Simulation summary

Within WC, cotunnite-type stannous chloride is found to have a theoretical widest gap near the Fermi level of 2.940 eV and a theoretical gap between filled and empty levels of 2.940 eV. When SnCl2 (Pnma) is measured, the band gap is 3.9 eV.

Within HSE06+D3(BJ), a neutral Pt-on-S antisite (site 6 of 6) in HfNbPtS6 (space group P3m1) (36-atom cell) is found to have a density of states within about 0.4 eV of the Fermi level of 0.219 states/eV per atom.

Within r2SCAN, YScPd2 (space group Fm-3m) is found to have a density of states within about 0.4 eV of the Fermi level of 0.633 states/eV per atom.

Within r2SCAN, NbCoGe (space group Pnma) is found to have a formation energy of -0.44 eV/atom.

Pd substituting for Co (site 2 of 2) in RhCo2Ni3Al6 (space group Amm2) (1 in 4) was studied in r2SCAN (remark: doubtful), where its net spin moment of the cell equals 3.924 μB.

Within PET-MAD-S 1.6 (machine-learned potential), a neutral Sr-site vacancy in SrCa2Ga2 (space group P4/mbm) (relative to the pure elements, supercell of 30 atoms) is found to have a formation energy of 1.28 eV.

Within PBEsol, the HP-LaPdSn (10-10) surface (19.7 Å thick) is found to have a surface energy of 1.20 J/m2.

Within r2SCAN, LaPt4CuAlGa (space group P2/m) is found to have a formation energy of -0.88 eV/atom.

the ScPdCu (100) surface (space group Cmcm) (4.2 Å thick) was studied in r2SCAN+D3(BJ)-ATM, where its density of states within about 0.2 eV of the Fermi level equals 0.671 states/eV per atom.

manganese gallate (space group C2/m) was studied in HSE06 (remark: not the ground state), where its theoretical band gap equals 2.71 eV.

Within LDA, MgZrPd2 (space group Fm-3m) is found to have a density of states within about 0.2 eV of the Fermi level of 0.655 states/eV per atom and a mean Fermi velocity of 5.093 10⁵ m/s.

LuRhSn (space group P31m) was studied in PBEsol, where its density of states within about 0.4 eV of the Fermi level equals 0.549 states/eV per atom.